HSE06 hybrid DFT gives CePd₂Al₂In₆ (space group C2/m) a net magnetic moment of 0.09 μB per atom. HSE06 hybrid DFT predicts that a substitutional K impurity at the La site (15-fold site) in La₃Cu (space group Pnma) (1 in 24) has a density of states within about 0.4 eV of the Fermi level of 0.988 states/eV per atom. PET-MAD-S 1.6 (machine-learned potential) gives Ag₄CuS₂ (space group R3̄m) a volume of 18.3 Å³ per atom. GGA-PBEsol gives a 2D form of HfZrS₂Se₂ an ionization potential of 5.81 eV. DFT-LDA gives a neutral O vacancy (site 2 of 8) in Mg2Cd3Zn3O8 (space group Pm) (32-atom cell, from the pure elements) (remark: doubtful: it includes the strain energy of another functional's geometry) a formation energy of 3.94 eV. r²SCAN+SOC gives a neutral Ir-on-Sc antisite (next to 4 Ir, 4 Pd and 6 Sc) in Sc4IrPd3 (space group P4/mmm) (32-atom cell, from the pure elements) (remark: doubtful: it includes the strain energy of another functional's geometry) a formation energy of 2.43 eV. mBEEF predicts that Ag substituting for Hf in cotunnite HfO2 (space group Pnma) (1 in 8) (remark: doubtful: it includes the strain energy of another functional's geometry) has a substitution energy of 12.85 eV. DFT-LDA predicts that LaYAgAl (space group P4mm) has a density of states within about 0.4 eV of the Fermi level of 0.738 states/eV per atom. r2SCAN meta-GGA predicts that neutral interstitial Ge in Y₈Ge₃TeSe₄ (space group R3̄m) (32-atom cell, from the pure elements) has a formation energy of 3.03 eV. r2SCAN meta-GGA predicts that Pt₁₀LiPdAg₄ (space group Cmmm) has an energy of mixing from Pt5PdAg2 and Pt5LiAg2 in the I4/mmm structure of -5.129 meV/atom. HSE06 hybrid DFT predicts that SrMgPd₂Hg (space group F222) has a theoretical band gap of 0.00 eV. MS0 gives a neutral Sb-on-Se antisite in a sheet of SbSe₂ (48-atom cell, Se-rich) (remark: doubtful: it includes the strain energy of another functional's geometry) a formation energy of -0.20 eV. TPSS predicts that the (010) surface of OsBiSe (space group P21/c) (9.6 Å film) has a work function of 4.40 eV. GGA-PBEsol gives AlGeO₃ (space group P3̄1m) a hole mass (harmonic mean over directions) of 0.648 m_e, a shear modulus (Hill average) of 71.58 GPa, a Young's modulus (Hill average) of 182.9 GPa, an elastic constant C11 of 312.4 GPa, an elastic constant C12 of 86.53 GPa and an elastic constant C13 of 66.78 GPa. HSE06 hybrid DFT gives the (10-10) surface of Al3AsSb2 (space group P63mc) (3.7 Å film) an electron affinity of 3.36 eV. PET-OMat-S (machine-learned potential) gives TiMnFePt (space group F-43m) a lowest optical phonon at the zone centre (negative if imaginary) of 162.6 cm⁻¹.